compound & symmetry & system & method & remark & result \\
\hline
Ti2AlC & P63/mmc, No. 194 & Zn interstitial migration & PBEsol on r2SCAN geometries & not checked against measurements & migration barrier within the (001) plane 0.35 eV; upper-bound activation energy for migration in three dimensions 7.07 eV; dissolution energy of Zn at the rate-limiting saddle point (reference: bulk zinc) 0.83 eV \\
Zr solute at the Σ7(321)[-111] STGB of fcc Cu & - & area per solute atom of 0.96 nm² & r²SCAN & this method missed its lab check & solute segregation energy to the lowest-energy site from a substitutional site in bulk Cu (negative if bound) -1.26 eV \\
amorphous indium zinc oxide with an atomic In:Zn ratio of 1:3 & - & Zn atom (bonded to 5 O; to 4 O without the defect; 3.35 Å from the defect) at interstitial H (charge +1; as a hydroxyl; nearest metals Zn at 2.4 Å, Zn at 2.5 Å, Zn at 2.7 Å, In at 2.8 Å and Zn at 3.0 Å) & LAK on r2SCAN geometries & such values missed their lab check; a learned potential made the glass & electric quadrupole interaction constant C_Q(⁶⁷Zn) -23.0 MHz \\
zinc telluride & - & Sc_Zn defect, net magnetization 0 μB (q = +1), 1 μB (q = 0) & DD-r2SCAN & such barriers missed their lab check, and real ones can be far lower & electron capture barrier E_b (classical, CCD, initial charge state q = +1) 0.43 eV; Marcus-theory energy barrier to electron capture, initial charge +1 0.41 eV \\